Simulation summary

ωB97M-V//ωB97X-D3(BJ) gives the gas-phase dissociative electron attachment e⁻ + FeI(CO)4 → Fe(CO)4⁻ + I (remark: not checked against measurements) a reaction threshold energy from thermochemistry at 0 K of 0.25 eV. a collision-limit estimate on ωB97M(2)//PBE0-D3(BJ) gives the gas-phase reaction Fe(CO)4(NMe3) → Fe(CO)4 + NMe3 (remark: not checked against measurements; far from the other functionals; a ground state's spin is unsure) a log10 of an upper bound on the high-pressure rate constant in s⁻¹ at 200 °C of -1.4, a log10 of an upper bound on the high-pressure rate constant in s⁻¹ at 300 °C of 2.4 and a log10 of an upper bound on the high-pressure rate constant in s⁻¹ at 400 °C of 5.1. rev-vdW-DF2 gives the band of the bend of GeH bonded to three Ge (2 modes per cell) at the reacting site before the step GeH3(g) + H* → GeH4(g) (at a surface Ge atom) on Ge(111) covered with adsorbed H (cell covering 1.2 square nanometres) (remark: not checked against measurements) an IR intensity per cell from the dynamic dipole normal to the surface of 0.0 km/mol. DFT-r2SCAN predicts that interstitial O in amorphous InGaZnO4 (cooled at 270 K/ps) (charge -2, as an oxide ion, with O bonded to Ga at 1.97 Å, Zn at 2.09 Å, In at 2.19 Å, In at 2.30 Å) (remark: a learned potential made the glass) has an ω_max of the defect (harmonic, host fixed) of 506 1/cm and a net atomic charge of that O from Bader analysis of -1.30 e. r²SCAN+rVV10//rev-vdW-DF2 predicts that CHC(C)O adsorbed on Ir(211) (remark: the same calculation in rev-vdW-DF2 missed its lab check) has a formation energy E_f with respect to gaseous CH4, H2O and H2 of 3.38 eV. r²SCAN molecular dynamics predicts that one impact of a neutral 15 eV Ar atom on fluorinated monoclinic HfO2(-111), with 18.3 F per nm² (incident along the normal, aimed at a point 0.1 Å from the highest atom, which is F, on a line that passes 0.08 Å from F 1.8 Å above the top and 0.69 Å from Hf at the top, slab at 0 K) (remark: the total energy wasn't well conserved; one trajectory, not a mean) has a maximum E_recoil over all O atoms of the slab of 0.40 eV, a maximum E_recoil over all Hf atoms of the slab of 3.27 eV and a maximum E_recoil over all F atoms of the slab of 7.19 eV. r²SCAN+rVV10 gives SiH2(NHtBu)2 adsorbed on Si(100)-(2×1), with one OH and one H on each dimer, and every OH on the same side of the row (coverage 0.42 per nm², intact) a deformation energy of the substrate of 0.23 eV, an energy cost of distorting the adsorbate from its free geometry to its adsorbed geometry of 0.15 eV, an interaction energy between the distorted adsorbate and distorted surface of -1.36 eV and a change in nonlocal dispersion energy on adsorption of -0.45 eV. a mean-field microkinetic model on r²SCAN+rVV10//rev-vdW-DF2 (worse than guessing on published processes) gives thermal ALD of PtSi on Si-terminated PtSi(011) (axes b < a < c) from Pt(PF3)4, then SiH4, then H2 (doses: 10 Pa for 2 s then 100 Pa for 10 s then 100 Pa for 10 s, with 5 s purges) (remark: this model missed its lab check; growth from the precursor alone may be false; its growth probably isn't truly self-limited; saturation is unsure, as dense layers rebuild the surface; unlimited, CVD-like growth from an endless supply of gas) a net growth per cycle of platinum at a deposition temperature of 400 °C of 5.1 atoms/nm² and a net growth per cycle of silicon at a deposition temperature of 400 °C of 5.1 atoms/nm². scalar-relativistic Hartree-Fock predicts that an isolated neutral Cd–Cd atom pair (spin treatment: unrestricted, state: lowest found) (remark: unlike r2SCAN's) has a net unpaired electron count at an internuclear distance of 0.4 Å of 4, a net unpaired electron count at an internuclear distance of 0.45 Å of 2, a net unpaired electron count at an internuclear distance of 0.6 Å of 2, a net unpaired electron count at an internuclear distance of 1.6 Å of 2 and a net unpaired electron count at an internuclear distance of 1.8 Å of 2. r²SCAN+rVV10 gives a shorted capacitor of polar (Pca21) HfO2 (001) between V(110) electrodes (8 cation planes thick, bcc V strained to fit the film, abrupt single-domain model, polarization counted from cubic fluorite, at the interface that the polarization points toward) (remark: not checked against measurements) a number of contacts per unit area between film O and electrode V atoms of 19.1 per nm², a minimum distance between O in the film and V in the electrode of 1.91 Å, an average O–V contact length (O in the film, V in the electrode) of 2.10 Å, a number of contacts per unit area between film Hf and electrode V atoms of 34.4 per nm², a minimum distance between Hf in the film and V in the electrode of 2.61 Å and an average Hf–V contact length (Hf in the film, V in the electrode) of 3.22 Å. scalar-relativistic r²SCAN gives a two-atom system of uncharged Cl and Sb in free space (Sb → Cl (at rest), vs. E_lab, classical scattering on the repulsive part of V(r), lowest state found) (remark: not checked against measurements) a S_n at 443 eV of 694 eV Å², a S_n at 1330 eV of 1230 eV Å², a S_n at 4435 eV of 2120 eV Å² and a S_n at 13304 eV of 3070 eV Å². ωB97X-D3(BJ) gives the gas-phase ligand exchange Ru(CH3)Cp(CO)2 + BH3 → RuHCp(CO)2 + BH2CH3 a R_Ru–C (reacting bond in reactant 1) of 2.12 Å, a Mayer's bond order for the reacting ruthenium-carbon bond in the first-listed reactant of 0.94, a Hirshfeld stockholder charge of the first reactant's ruthenium atom of 0.33 e, a B–H interatomic distance for the bond undergoing reaction in the second reactant of 1.20 Å, a BO_Mayer(B–H) of the reacting bond in reactant 2 of 0.98 and a B Hirshfeld charge (reactant 2) of 0.18 e. transition-state theory on r²SCAN+rVV10 gives the reaction O-H* + HfCl4 → O-HfCl3* + HCl at a full inhibitor layer of ethanol (bound by EtOH + OH* → C2H5O* + H2O; 4.5 per nm²), less one molecule per cell, on hydroxylated monoclinic ZrO2(-111), with 4.5 bridging OH per nm² (1.33 nm² cell, gas at 10 Pa) (remark: not checked against measurements; from a constrained structure, not a true saddle; the true top may be higher; with estimated vibrations) an Arrhenius E_a of the reaction from the adsorbed state at 250 °C of 0.82 eV, a log10 of the first-order pre-exponential factor for reaction of the adsorbed species in s⁻¹ at 250 °C of 13.1, a lg(k/s⁻¹) for the reaction starting from the adsorbed state, 250 °C of 5.2 and a log10 of the probability of reaction per gas-surface collision at 250 °C of 0.0. HSE06 + Boltzmann transport with a constant mean free path gives La3Ir2 in R-3, no. 148 (relaxed using the r2SCAN functional) (remark: the same calculation in r2SCAN missed its lab check; the structure isn't fully relaxed) an ordinary R_H at 295 K (H ∥ a, low-field limit, negative if electron-like) of -4.45 ×10⁻¹⁰ m³/C, a low-field ordinary Hall coefficient R_H at 295 K for B ∥ c of -10.9 ×10⁻¹⁰ m³/C and an ordinary Hall effect (OHE) coefficient averaged over orientations at 295 K (weak field, negative for electrons) of -6.58 ×10⁻¹⁰ m³/C. PBEsol + Boltzmann transport with a constant mean free path predicts that LuPdSn in P-62m (r2SCAN structure) (remark: the same calculation in r2SCAN missed its lab check; so anisotropic that a polycrystal's value can lie far from the mean) has an ordinary R_H at 295 K (H ∥ a, low-field limit, negative if electron-like) of 0.988 ×10⁻¹⁰ m³/C, a low-field ordinary Hall coefficient R_H at 295 K for B ∥ c of 22.3 ×10⁻¹⁰ m³/C and an ordinary Hall effect (OHE) coefficient averaged over orientations at 295 K (weak field, negative for electrons) of 8.08 ×10⁻¹⁰ m³/C. r²SCAN-D4//rev-vdW-DF2 gives solid Hf(C17H29)(C7H7) (C17H29 has SMILES CC(C)c1c[c-](C(C)C)c(C(C)C)c1C(C)C, C7H7 has SMILES C1=CC=C[CH-]C=C1) (molecular crystal, space group P21/c, 4 formula units per primitive cell, hypothetical packing copied from the Zr analogue) (remark: the same calculation in rev-vdW-DF2 missed its lab check on differences between like compounds) an E_sub (no ZPE or thermal corrections) of 117.8 kJ/mol, a Δ_subH at 298 K (approximated by static Δ_subE − 2RT) of 112.8 kJ/mol and a dispersion component (D4) of the static energy of sublimation of 80.7 kJ/mol. transition-state theory on rev-vdW-DF2//r²SCAN+rVV10 (no better than guessing on published processes) gives the initial uptake of bis(acetylacetonato)dicarbonylruthenium with no inhibitor on W native oxide (a-WO3 model, OH coverage 4.1 nm⁻²) versus a-SiO2 (OH coverage 4.1 nm⁻²) (precursor pressure of 10 Pa) (remark: this method missed its lab check on sticking probabilities; first steps on ideal surfaces, not a film's selectivity; one patch of a glass that a learned potential made; the limits are for a further step that takes 1 s or no time; the slab has a lower form; this approach missed its lab check on selectivity; uptake on SiO2 is rough; uptake on oxidised W may be too high) a lower bound on log10 of the oxidized W:SiO2 uptake-rate ratio at 150 °C of 0.0 and an upper limit of lg(R_W,ox/R_SiO2) at T = 150 °C of 5.9. RPBE predicts that the edge dislocation with Burgers vector along ⟨100⟩ in Fe in Im-3m, no. 229 (⟨100⟩(011) slip system, dislocation line along ⟨011⟩, dipole array with a core–core distance of 19 Å) (remark: not checked against measurements) has a lowest Voronoi volume change per atom with respect to the bulk, dislocation core of -8.8 % and an upper limit of the per-atom Voronoi volume change with respect to the perfect crystal, core region of 28.9 %. r²SCAN-D4//ωB97X-D3(BJ) predicts that the reactant adduct in the vapor-phase ligand-exchange step MoO2Br2 + Al(CH3)3 → MoO2(CH3)Br + Al(CH3)2Br (singlet state) (remark: not checked against measurements) has an enthalpy change from the free reactants at 298 K of -50.7 kJ/mol. ωB97X-D3(BJ) predicts that gaseous InI2⁻ (singlet, anion of: indium diiodide) has a ZPE correction of 0.021 eV. DFT-HSE06 gives the H interstitial near the interface between HfO2/SiO2 and Si0.5Ge0.5(001) strained to Si (0.3 Å into the Si0.5Ge0.5 from interface 1, the upper (001) face of Si0.5Ge0.5 against SiO2, bonded to 1 Ge + 1 Si at charge +1, bonded to 1 Si at charge -1) (remark: one site in one model; a metastable level; a lower state of another sort isn't counted; this method missed its lab check) a defect transition level (0/-1) above E_V of Si0.5Ge0.5 of 0.21 eV, an E_C − E_t (0/-1, Si0.5Ge0.5) of 0.53 eV, a defect level (0/-1) above E_V of a-SiO2 of 4.70 eV, a (0/-1) charge transition level below the CBM of amorphous SiO2 of 2.77 eV, a defect level (0/-1) above E_V of a-HfO2 of 3.92 eV and a (0/-1) charge transition level below the CBM of amorphous HfO2 of 1.64 eV. DLPNO-CCSD(T)/CBS//B3LYP-D4 plus ωB97M-V/SMD solvation predicts that the H3PO4-assisted Si(NH2)3-NH2 + H2O reaction (aqueous Si–N cleavage, silicon nitride cluster model) (3 added explicit waters, c(etchant) = 1 mol/L, along the associative path) (remark: this method missed its lab check; in ωB97M-V/SMD it lies below a neighboring minimum, so is no barrier from that side) has a TS3 Gibbs energy vs. free reactants (2 H transfers, 25 °C) of -11.6 kJ/mol. LDA on r²SCAN+rVV10 geometries predicts that a zero-bias junction of FE ZrO2(001) (Pca2_1) with Ti-terminated TiN(111) on both sides (film thickness 6 cation planes, misfit strain taken up by rock-salt TiN, sharp interfaces, no domain walls, P measured from cubic fluorite) (remark: the same calculation in r2SCAN+rVV10 missed its lab check; the film is so thin that its interfaces distort its middle; a band edge may be pinned at the Fermi level; includes any change in the interface's bonding) has a Δφ_Bn on switching P from pointing toward the electrode to pointing away from it of 0.22 eV. CCSD(T)//ωB97X-D3(BJ) predicts that TiF4 + (CH3)2NNH2 → Ti(CH3N(CH3)NH)F3 + HF (protonolysis, gas phase) (remark: the same calculation in ωB97M-V missed its lab check on transition metals' reaction enthalpies) has a Δ_rH(298 K) of 17.5 kJ/mol.